monoclinic ordered Zn0.125Cd0.875S in Cm, #8 was studied in Stillinger-Weber (force field), where its mixing enthalpy with respect to P63mc ZnS and P63mc CdS equals 10.42 meV atom⁻¹.